First-principles data

Within r2SCAN-D4//ωB97X-D3(BJ), the gas-phase dissociative electron attachment e⁻ + Co(CO)2(NO)(OH2) → Co(CO)2(OH2)⁻ (as loosely held pieces) + NO (remark: not checked against measurements; a ground state's spin is unsure) is found to have a thermochemical threshold at 0 K of 1.60 eV.
the aqueous cleavage of the Si-Si bond of Si(OH)-Si under the dimer of a nine-atom cage cut from Si(100) and capped with H (a cluster model of silicon) by F⁻ (3 additional explicit water molecules, 1 M etchant, associative mechanism) was studied in ωB97M-V/C-PCM//B3LYP-D4 (remark: this method missed its lab check), where its Gibbs energy of activation at 25 °C taken as the largest increase from the reactants or any preceding minimum equals 41.8 kJ/mol and its log10(k_Eyring/s⁻¹) per bond at 25 °C with 1 mol/L etchant equals 5.5.
Within CCSD(T)//PBE0-D3(BJ), the gas-phase reaction GaH2(NHtBu) → GaH2 + NHtBu (remark: not checked against measurements) is found to have a bond dissociation enthalpy (BDE) at 298 K of 375.2 kJ/mol.
The band of the bend of NH bonded to two Si (the higher in wavenumber of 2 such; 2 modes per cell) at the reacting site before the step N-H* + MoCl5 → N-MoCl4* + HCl on NH2/NH-terminated β-Si3N4(0001) (6.0 NH2 nm⁻², 6.0 NH nm⁻²) (1.5 nm² surface cell) was studied in r2SCAN+rVV10 (remark: not checked against measurements), where its infrared band strength per cell for out-of-plane polarisation equals 24 km/mol.
A Ga atom (bonded to 4 O; 3.67 Å from the defect) at interstitial H (charge -1; as a hydroxyl; nearest metals Ga at 2.4 Å, In at 2.6 Å, Zn at 2.7 Å, In at 2.7 Å and In at 2.9 Å) in non-crystalline In–Ga–Zn oxide with [In]:[Ga]:[Zn] = 3:1:2 was studied in HSE06 on r2SCAN geometries (remark: such values missed their lab check; a learned potential made the glass; metals trap two of the electrons, and in HSE06 such forms are almost never as stable as charge +1; includes a lasting rearrangement of the glass), where its C_Q (e²qQ/h) of ⁷¹Ga equals 7.9 MHz.
Within PBEsol on r2SCAN geometries, the Al knock-on in Al2O3 (corundum lattice, primary knock-on atom with 6 bonds to O, 190-atom simulation cell at 0 K, initial velocity along [0.57 0.43 -1 -0.31], 3° off the direction of a bond partner, impact parameter 0.1 Å for the O atom 1.9 Å ahead, one run at a recoil energy of 39.1 eV) (remark: not checked against measurements) is found to have an excess potential energy ΔE_pot over the pristine lattice at the trajectory's highest-energy snapshot of 25.51 eV.
Within LAK on r2SCAN geometries, a Ga atom (bonded to 4 O; 3.76 Å from the defect) at interstitial H (charge -1; as a hydroxyl; nearest metals Ga at 2.4 Å, Zn at 2.7 Å, Ga at 2.9 Å, In at 3.1 Å and In at 3.2 Å) in non-crystalline In–Ga–Zn oxide with [In]:[Ga]:[Zn] = 1:3:2 (remark: such values missed their lab check; a learned potential made the glass; metals trap two of the electrons, and in HSE06 such forms are almost never as stable as charge +1; includes a lasting rearrangement of the glass) is found to have a C_Q (e²qQ/h) of ⁷¹Ga of -13.2 MHz.
Within CCSD(T)//PBE0-D3(BJ), the gas-phase reaction [Ti(NH2)4]2 → 2 Ti(NH2)4 (remark: not checked against measurements) is found to have a ΔH_298K of dissociation of 128.3 kJ/mol.
Within r2SCAN-D4//ωB97X-D3(BJ), the gas-phase dissociative ionization e⁻ + Si(NMe2)(OMe) → Si(OMe) + NMe2⁺ + 2 e⁻ (remark: not checked against measurements; a ground state's spin is unsure; the ion is taken intact, though it has a lower isomer) is found to have a thermochemical threshold at 0 K of 12.34 eV.
Within r2SCAN+rVV10//rev-vdW-DF2, the bond scission of adsorbed Al(CH3)2F that gives Al(CH3)2* and F* on rhodium (211) (remark: the same calculation in rev-vdW-DF2 missed its lab check; the barrier may be far too high, as the path may not begin at the reactant's lowest pose; the slab's lower magnetic state isn't used) is found to have a forward barrier Ea,fwd, referenced to the adsorbed reactant of 1.41 eV and a transition-state energy referenced to the vapour-phase reactant of -1.37 eV.
the [Ce(HPO4)(H2O)8]⁺ cation in water (tricapped trigonal prismatic, doublet, ligand bound by 1 phosphoryl O, protonated at phosphoryl O; ligand, in any protonation state: phosphate) was studied in B3LYP-D4/C-PCM with 12 explicit outer waters, where its mean coordination bond length ⟨Ce–O(phosphoryl)⟩ equals 2.356 angstrom, its average Ce–OH₂ bond length equals 2.657 angstrom, its number of solute–outer water hydrogen bonds with the solute as donor equals 13 and its number of H-bonds accepted by the solute from the outer waters equals 9.
Within ωB97M-V//ωB97X-D3(BJ), removal of one neutral PF3 fragment from the free RhH(PF3)2⁻ ion to leave RhH(PF3)⁻ (remark: not checked against measurements) is found to have a fragmentation energy at 0 K of 1.66 eV.
Within ωB97M-V//ωB97X-D3(BJ), the gas-phase dissociative ionization e⁻ + SiHEt3 → SiEt3 + H⁺ + 2 e⁻ (remark: not checked against measurements) is found to have a thermochemical threshold at 0 K of 17.50 eV.
Within CCSD(T)//ωB97X-D3(BJ), NbCl2⁺ formation from gas-phase NbOCl2 (e⁻ + NbOCl2 → NbCl2⁺ + O + 2e⁻) (remark: not checked against measurements; some of this molecule's thresholds have a large triples correction) is found to have a thermochemical threshold at 0 K of 15.58 eV.
The reaction Hf(NMe2)4 → Hf(NMe2)3* + NMe2* (Hf(NMe2)4 = tetrakis(dimethylamido)hafnium) on amorphous Ta2O5 with 4.7 OH per 100 Å² of surface (in-plane cell area 1.27 nm², pressure of the gas 10 Pa) was studied in transition-state theory on HSE06-D3(BJ)//r2SCAN+rVV10 (remark: r2SCAN+rVV10 missed its lab check on sticking probabilities; crowded by its periodic images; one patch of a glass that a learned potential made; the slab has a lower form; with estimated vibrations), where its common logarithm of the forward reaction rate coefficient (per second, from the adsorbed state) at 250 °C equals 9.1.
interstitial H in amorphous In-Ga-Sn-Zn oxide (In:Ga:Sn:Zn = 2:1:1:2) (H bound to a pair of Sn atoms at distances of 1.78 and 1.92 Å, q = -1, no O closer to H than the one at 2.49 Å) was studied in r2SCAN (remark: a learned potential made the glass; this method's wavenumbers just missed their lab check), where its highest H vibrational frequency in the harmonic approximation equals 1855 cm^-1 and its Bader atomic charge of H equals -0.45 e.